Simulation summary

| compound | symmetry | case | functional | remark | result |
|---|---|---|---|---|---|
| amorphous In-Ga-Zn-O (In:Ga:Zn = 1:1:2) | - | Zn atom (bonded to 4 O at 1.93 to 2.09 Å) (the higher in coupling of 2 such), defect-free, quenched sample 6 | LAK on r2SCAN geometries | such values missed their lab check; a learned potential made the glass | quadrupole coupling C_Q of ⁶⁷Zn 32.0 MHz |
| reaction GaBrI(g) + e⁻ → GaI⁺(g) + Br⁻(g) + e⁻ | - | - | CCSD(T)//ωB97X-D3(BJ) | not checked against measurements | thermochemical threshold energy at 0 K 7.42 eV |
| amorphous In-Zn oxide (In:Zn = 1:2) | - | O atom (bonded to 1 In and 3 Zn at 1.96 to 2.21 Å), defect-free, quenched sample 1 | r²SCAN | such values missed their lab check; a learned potential made the glass | quadrupole coupling C_Q of ¹⁷O 4.52 MHz; field-gradient asymmetry η 0.35 |
| planar-constrained hexagonal h-AlN with 16.7% of the cations replaced by Mg and 8.33% by Ta | - | stress-free, one quasi-random Al36Mg8Ta4N48 cell | LDA | not checked against measurements | energy relative to the wurtzite phase 84.2 meV per formula unit |
| amorphous In-Ga-Zn-O (In:Ga:Zn = 3:1:2) | - | O atom (bonded to 2 In and 1 Zn; 3.11 Å from the defect) at interstitial H (charge +1; as a hydroxyl; nearest metals Zn at 2.4 Å, In at 2.5 Å, In at 2.7 Å, Ga at 3.0 Å and In at 3.0 Å) | r²SCAN | not checked against measurements; a learned potential made the glass; without the cell's charged background, about 0.2 eV higher per unit of positive charge; with the core hole its sign may differ | initial-state O 1s binding-energy shift (relative to its element's mean in the defect-free film) -0.58 eV; initial-state O 1s binding-energy shift (relative to the same atom without the defect) 0.14 eV |
| the gas-phase dissociative electron attachment e⁻ + MgCp → Mg + Cp⁻ | - | - | r2SCAN-D4//ωB97X-D3(BJ) | not checked against measurements | thermochemical threshold energy at 0 K 0.44 eV |
| Co(acac)2* on the Co(0001) surface | - | acac: acetylacetonate | detailed balance with unit sticking on rev-vdW-DF2 | this method missed its lab check on binding energies | log10 of the desorption rate constant in s⁻¹ (200 °C) -6.7; log10 of the desorption rate constant in s⁻¹ (300 °C) -1.8; log10 of the desorption rate constant in s⁻¹ (400 °C) 1.6 |
| H interstitial near the amorphous HfO2/amorphous InGaZn4O7 interface | - | 3.4 Å into the amorphous InGaZn4O7 from interface 1, bonded to 1 O at charge +1, bonded to 2 Zn at charge -1 | r²SCAN | one site in one model; one charge is only metastable; a charge may be bound only by the small cell; the same calculation in HSE06 missed its lab check | transition level above valence band of amorphous InGaZn4O7 (+1/0) 4.21 eV |
| a-Al2O3 (7.2 OH/nm²) | - | bis(ethylbenzene)molybdenum adsorbed on a full inhibitor layer of butylphosphonic acid (bound by BuPO3H2 + OH* → PC4H10O3* + H2O; 5.4 per nm²), less one molecule per cell,, 1.11 nm² cell | optB88-vdW//r2SCAN+rVV10 | not checked against measurements; crowded by its periodic images; one patch of a glass that a learned potential made; the reference layer relaxed to a lower form; the slab has a lower form | molecular adsorption energy (negative if bound) -1.28 eV |
| reconstructed, initially clean β-Si3N4(0001) slab with 3 F substituted for each of 2.0 N atoms per nm² | - | 1.50 nm² cell | r2SCAN+rVV10 | a rebuilt layer, which a real surface needn't reach | number of broken back bonds in the cell 3 |
| reaction RuO2* → RuO* + O* on Al-terminated RuAl(100) precovered with 20.5 O per nm² | - | 1.07 nm² cell | r2SCAN+rVV10//rev-vdW-DF2 | the same calculation in rev-vdW-DF2 missed its lab check on clean surfaces' barriers; the layer has a lower arrangement that the search missed; the surface itself rearranges; the layer rearranges into a higher form than its reference, and a lower one may exist; may include a further rebuilding of the surface; no saddle, and the path may rise further | energy of the proposed path's top relative to the gas-phase reactant -0.42 eV |
| ordered Hf0.5Zr0.5O2 | Pc | point defect La_Hf, polar orthorhombic phase, Hf and Zr in alternate (001) planes, charge +1, spin 1, about C1 symmetry, nucleus: La with 8 O at 2.29 to 3.04 Å, part of the defect, 4.7 Å from the atom with the most spin | HSE06 | a lower, rearranged state exists; the defect's images may have set the spin's place; the isotropic part lacks core polarization | principal ¹³⁹La hyperfine value (smallest in size) 36.6 MHz; principal ¹³⁹La hyperfine value (middle in size) 60.8 MHz; principal ¹³⁹La hyperfine value (largest in size) 114 MHz |
| InGaZnO4 (amorphous, low density, 5.53 g/cm³) | - | Zn atom (bonded to 4 O; 2.36 Å from the defect) at interstitial H (charge -1; as a hydroxyl; nearest metals Zn at 2.4 Å, Ga at 2.4 Å, Ga at 2.5 Å, Ga at 2.6 Å and In at 2.7 Å) | r²SCAN | such values missed their lab check; a learned potential made the glass; metals trap two of the electrons, and in HSE06 such forms are almost never as stable as charge +1; includes a lasting rearrangement of the glass | quadrupole coupling C_Q of ⁶⁷Zn 15.2 MHz; field-gradient asymmetry η 0.64 |
| the reaction Al(N(CH3)2)2(iPr-amd)* → Al(N(CH3)2)(iPr-amd)* + N(CH3)2* on Al/Co-terminated CoAl(110) | - | iPr-amd: N,N'-diisopropylacetamidinate | r2SCAN+rVV10//rev-vdW-DF2 | the same calculation in rev-vdW-DF2 missed its lab check; the slab's lower magnetic state isn't used | activation barrier from the adsorbed reactant 0.48 eV; energy of the transition state relative to the gas-phase reactant -1.59 eV |
| PdTeI | P42/mmc | r2SCAN structure | r2SCAN + spin-orbit coupling + Boltzmann transport with a constant mean free path | the same calculation in r2SCAN missed its lab check; without dispersion, so weakly bound layers or chains may lie too far apart; so anisotropic that a polycrystal's value can lie far from the mean; numerically unsure, as it hardly conducts in one direction | apparent carrier density from the size of the mean Hall coefficient at 295 K 0.0905 ×10²² cm⁻³ |
| perovskite-type SrTiO3 | - | (111) film at +0.5% biaxial strain, space group Cc, pseudocubic axes a ≤ b ≤ c, single domain at 0 K and fixed strain | r2SCAN+rVV10 with PBEsol's Born charges and ε∞ | this method missed its lab check; a very soft mode makes the permittivity uncertain normal to the film; functionals disagree over twofold along one direction; functionals disagree on how polar it is; the cell is polar, so this may be a frozen ferroelectric's response; its symmetry isn't settled; omits the quantum motion that keeps real SrTiO3 non-polar | lowest principal static permittivity 185; middle principal static permittivity 345; highest principal static permittivity 630 |
| Cu | Fm-3m | (111) cleavage through a layer of interstitial H, 4.52 H per nm² or 1 per 4 primitive cells of the plane, neutral cell, cut between atomic planes 2.06 Å apart | r2SCAN+rVV10 on r2SCAN geometries | not checked against measurements | relaxed work of separation (both faces together) 3.15 J/m² |
| amorphous carbon-doped silicon oxide (SiCOH) with a methyl/Si molar ratio of one third (represented by Si30C10O55H30) | - | one CH4 molecule, at one cell's bottleneck, centred 1.74 Å from the nearest atom of the undisturbed glass, closest contact H to H 2.02 Å, at the transition state | r2SCAN+rVV10 | the glass is a bond-switching model | Bader charge of the molecule 0.00 e; longest bond length in the molecule 1.092 Å; largest displacement of an atom of the glass 1.14 Å; strain energy of the glass 0.16 eV |
| polar orthorhombic ZrO2 (space group 29) with a cation-site Ce fraction of 12.5% | - | (001) film at +2% biaxial strain, one quasi-random Zr28Ce4O64 cell | r2SCAN+rVV10 | - | density 5.993 g/cm³; effective polar phonon frequency 268 cm-1 |
| rutile-structured TiO2 with Ti-site Si substitution (1 in 8 f.u.) | - | (110) film clamped to the lattice of MoO2, space group Cm, the ideal rutile cell's axes a ≤ b, single domain at 0 K and fixed strain | PBEsol | the same calculation in r2SCAN+rVV10 missed its lab check; for one orientation of the dopants; the cell is polar, so this may be a frozen ferroelectric's response; undoped rutile TiO2 comes out much too soft | lowest principal static permittivity 39.3; middle principal static permittivity 75.0; highest principal static permittivity 85.6 |
| amorphous ternary oxide containing gallium and zinc in a mole ratio of 5 to 1 | - | Ga atom (bonded to 4 O at 1.81 to 1.86 Å), defect-free, quenched sample 2 | LAK on r2SCAN geometries | such values missed their lab check; a learned potential made the glass | quadrupole coupling C_Q of ⁷¹Ga -16.6 MHz |
| 3C-SiC | F-43m | Nb on C's site, charge +3, Nb relaxed off the site, like an interstitial beside a vacancy, no free-carrier scattering | PBEsol (partly with r2SCAN force constants) + T-matrix and Boltzmann transport | the same calculation in r2SCAN missed its lab check on dopants that give free carriers; the defect's scattering is probably a little low; may not be converged in the phonon mesh | lattice thermal conductivity at 300 K (1e17 defects/cm³) 478 W/(m K); lattice thermal conductivity at 300 K (1e18 defects/cm³) 441 W/(m K); lattice thermal conductivity at 300 K (1e19 defects/cm³) 308 W/(m K); lattice thermal conductivity at 300 K (1e20 defects/cm³) 140 W/(m K) |
| fragmentation of gaseous AlBr2⁺ to AlBr⁺ and a neutral Br atom | - | - | ωB97M-V//ωB97X-D3(BJ) | not checked against measurements | dissociation energy at 0 K 3.74 eV |
| strontium-doped tetragonal ZrO2 (space group P42/nmc) with Sr on 3.12% of its cation sites and compensating vacancies on 1.56% of its O sites | - | clamped to the polar phase's (001) plane at -1% biaxial strain, in its own lowest orientation, one quasi-random Zr31SrO63 cell | PBEsol | the same calculation in r2SCAN+rVV10 missed its lab check | mean static permittivity (at fixed strain) 50.6; static permittivity normal to the film (at fixed strain, with its fourfold axis in the film's plane) 68.4; lowest principal static permittivity (at fixed strain) 22.1; middle principal static permittivity (at fixed strain) 55.4; highest principal static permittivity (at fixed strain) 74.4 |